First-principles data

When a 2D sheet of CuZnBi (Cmcm) (1L) is calculated with HSE06+D3(BJ), the density of electronic states g(E) within roughly 0.2 eV on either side of the Fermi level is 0.202 states/eV per atom.
When Ag2CuSnTe4 (I-42m) is calculated with LDA, the density of electronic states g(E) within roughly 0.2 eV on either side of the Fermi level is 0.454 states/eV per atom.
We ran vdW-DF3-opt2 on CaScSe2 (P4/nmm) and found that its density of electronic states g(E) within roughly 0.2 eV on either side of the Fermi level is 0.373 states/eV per atom.
We ran r2SCAN on Ir3Co4Pt (110) (P4mm) (film 3.7 angstroms in thickness) (remark: doubtful) and found that its density of electronic states g(E) within roughly 0.2 eV on either side of the Fermi level is 0.902 states/eV per atom.